CdF4Sn (space group R-3m, rhombohedral) | optB88-vdW | calculated E_gap 2.23 eV